First-principles data

- InGa2Al2P5 in I-4m2: GFN1-xTB (tight binding) arithmetic mean of the Voigt and Reuss shear moduli 35.67 GPa, aggregate Young's modulus Y (VRH) 91.71 GPa, C11 124.6 GPa, C12 33.28 GPa, C13 55.97 GPa, C33 102.2 GPa
- NbW3Mo2C3 in P3m1: PET-MAD-S 1.6 (machine-learned potential) arithmetic mean of the Voigt and Reuss shear moduli 120.8 GPa, aggregate Young's modulus Y (VRH) 316.2 GPa, C11 438.7 GPa, C12 177.8 GPa, C13 197.1 GPa, C33 465.9 GPa
- Te2As2Se in R-3m: MACE-MPA-0+D3(BJ) (machine-learned potential) arithmetic mean of the Voigt and Reuss shear moduli 14.04 GPa, aggregate Young's modulus Y (VRH) 36.46 GPa, C11 76.94 GPa, C12 26.74 GPa, C13 20.63 GPa, C33 25.89 GPa
- CdHgZn6Se8 in P3m1: PET-MAD-S 1.6 (machine-learned potential) arithmetic mean of the Voigt and Reuss shear moduli 23.94 GPa, aggregate Young's modulus Y (VRH) 62.90 GPa, C11 88.04 GPa, C12 41.17 GPa, C13 34.33 GPa, C33 111.5 GPa
- Al3InP3Sb in Pmm2: PBEsol arithmetic mean of the Voigt and Reuss shear moduli 37.02 GPa, aggregate Young's modulus Y (VRH) 94.76 GPa, maximum phonon frequency at Γ (simulation cell) 434.4 cm⁻¹, mixing energy relative to In4P3Sb and Al4P3Sb in the Pmm2 structure 7.645 meV atom⁻¹, ν (Hill average) 0.280, Vickers hardness predicted by an empirical model 5.590 GPa
- HfSe2Br2 in C2/m: PET-OMAD-S+D3(BJ) (machine-learned potential) arithmetic mean of the Voigt and Reuss shear moduli 20.78 GPa, aggregate Young's modulus Y (VRH) 50.74 GPa, ν (Hill average) 0.221
- Hg5S3Te2 in I-4m2: MACE-MPA-0 (machine-learned potential) arithmetic mean of the Voigt and Reuss shear moduli 13.30 GPa, aggregate Young's modulus Y (VRH) 35.90 GPa, C11 65.96 GPa, C12 22.29 GPa, C13 35.01 GPa, C33 43.47 GPa
- CdHg4S2Se3 in Imm2: PBEsol arithmetic mean of the Voigt and Reuss shear moduli 14.94 GPa, aggregate Young's modulus Y (VRH) 41.08 GPa, ν (Hill average) 0.375, aggregate compressional wave velocity VP 3.178 km/s, transverse acoustic velocity vT in polycrystalline form 1.420 km/s, Debye characteristic temperature from elastic data 158.5 K